Computed values

HSE run on HfSnF₆ (C2/m) finished: calculated band gap = 5.8 eV
r²SCAN run on Ta₅Ru₆Sb (Immm) finished: shear modulus = 97.6 GPa, Young's modulus = 260 GPa, Poisson ratio = 0.33, density = 14.3 g/cm³, hydrostatic bulk modulus = 261 GPa, universal anisotropy index = 0.09
r²SCAN+rVV10 run on La4SbSeS2 (P2/m) finished: resistivity times mean free path along worst axis = 31.4 ×10⁻¹⁶ Ω m²
r²SCAN run on Nb₂PtGa (P4/mmm) finished: reflectance (450 nm) = 58 %, reflectance (550 nm) = 60 %, reflectance (633 nm) = 63 %, reflectance (650 nm) = 64 %
r²SCAN run on Cu₂Zn₃ (P3̄m1) finished: plasma frequency = 8.44 eV, rms Fermi velocity = 10.7 ×10⁵ m/s, resistivity times mean free path = 7.74 ×10⁻¹⁶ Ω m², lowest plasma frequency = 8.20 eV, highest plasma frequency = 8.56 eV, resistivity times mean free path along best axis = 7.71 ×10⁻¹⁶ Ω m²
HSE run on Sr₂IrO₄ (distrontium iridium tetroxide) (I4/mmm) finished: calculated gap of one spin = 1.37 eV
r²SCAN run on YMg₂Zn (F4̄3m) finished: mean interband ε2 from 800 to 2500 nm = 19
r²SCAN run on CuAgZn₃ (Pnma) finished: plasma frequency = 8.06 eV, rms Fermi velocity = 12.7 ×10⁵ m/s, resistivity times mean free path = 9.99 ×10⁻¹⁶ Ω m², lowest plasma frequency = 7.81 eV, highest plasma frequency = 8.43 eV, resistivity times mean free path along best axis = 9.27 ×10⁻¹⁶ Ω m²